Calculated properties

a shorted capacitor of polar (Pca21) Hf0.5Zr0.5O2 (111) between Ru(0001) electrodes, 6 cation planes thick, ordered alloy, hcp Ru strained to fit the film, abrupt single-domain model, polarization counted from cubic fluorite, with 1/2 O added and 1/2 H added for each outermost cation at its top interface
functional: RPBE on r2SCAN+rVV10 geometries
remark: not checked against measurements; such voltages were far off in lab checks, mostly with the wrong sign
(φ_n^top − φ_n^bottom)/e at zero displacement field: 0.36 V

TiN/o-Hf0.5Zr0.5O2/TiN stack in short circuit ((001)-oriented Pca2_1 film, Ti-terminated (111) electrodes), 8 cation planes thick, ordered alloy, rock-salt TiN strained to fit the film, abrupt single-domain model, polarization counted from cubic fluorite, with 1/2 F added for each outermost cation at its top interface
functional: LDA on r2SCAN+rVV10 geometries
remark: not checked against measurements; sensitive to spin; such voltages were far off in lab checks, mostly with the wrong sign
(φ_n^top − φ_n^bottom)/e at zero displacement field: -0.08 V

polar Pca2_1 Hf0.5Zr0.5O2(001) slab between the (110) faces of two tungsten electrodes shorted together, 8 cation planes thick, ordered alloy, bcc W strained to fit the film, abrupt single-domain model, polarization counted from cubic fluorite, with Ti in place of all the outermost cations at its top interface
functional: LDA on r2SCAN+rVV10 geometries
remark: not checked against measurements; such voltages were far off in lab checks, mostly with the wrong sign
(φ_n^top − φ_n^bottom)/e at zero displacement field: 0.08 V

polar Pca2_1 Hf0.5Zr0.5O2(001) slab between the (110) faces of two molybdenum electrodes shorted together, 8 cation planes thick, ordered alloy, bcc Mo strained to fit the film, abrupt single-domain model, polarization counted from cubic fluorite, with W in place of all the outermost cations and 1 O added for each outermost cation at its top interface
functional: PBEsol on r2SCAN+rVV10 geometries
remark: not checked against measurements; such voltages were far off in lab checks, mostly with the wrong sign
(φ_n^top − φ_n^bottom)/e at zero displacement field: 0.27 V

a shorted capacitor of tetragonal (P4mm) BaTiO3 (001) between Co-ended CoAl(001) electrodes, 16 cation planes thick, ending in TiO2 below and BaO above, CsCl-type CoAl strained to fit the film, abrupt single-domain model
functional: r2SCAN+rVV10
remark: not checked against measurements; carriers spilled into the film in r2SCAN+rVV10, so barriers and fields reflect a pinned band edge, not the interface; sensitive to spin; such voltages were far off in lab checks, mostly with the wrong sign
(φ_n^top − φ_n^bottom)/e at zero displacement field: -0.08 V

short-circuited metal-ferroelectric-metal capacitor of P4mm BaTiO3(001) with SrO-terminated SrRuO3(001) as the metal, 17 cation planes thick, ending in TiO2, cubic perovskite SrRuO3 strained to fit the film, abrupt single-domain model, with Zr in place of all the outermost cations at its top interface
functional: LDA on r2SCAN+rVV10 geometries
remark: not checked against measurements; a band edge is near the Fermi level in r2SCAN+rVV10, so carriers may spill into the film; such voltages were far off in lab checks, mostly with the wrong sign
(φ_n^top − φ_n^bottom)/e at zero displacement field: 0.01 V

wurtzite Al0.67Sc0.33N(0001) film sandwiched between two Al(111) electrodes under short-circuit boundary conditions, 8 cation planes thick, ordered alloy with zigzag chains of the rarer cation, fcc Al strained to fit the film, abrupt single-domain model, with 1/3 N added for each outermost cation at its top interface
functional: RPBE on r2SCAN+rVV10 geometries
remark: not checked against measurements; an electrode reconstructed; such voltages were far off in lab checks, mostly with the wrong sign
(φ_n^top − φ_n^bottom)/e at zero displacement field: -0.13 V

short-circuited Pt(001)/PbTiO3(001)/Pt(001) capacitor with a tetragonal P4mm film, 17 cation planes thick, ending in PbO, fcc Pt strained to fit the film, abrupt single-domain model, with Ca in place of all the outermost cations at its top interface
functional: RPBE on r2SCAN+rVV10 geometries
remark: not checked against measurements; carriers spilled into the film in r2SCAN+rVV10, so barriers and fields reflect a pinned band edge, not the interface; such voltages were far off in lab checks, mostly with the wrong sign
(φ_n^top − φ_n^bottom)/e at zero displacement field: -0.56 V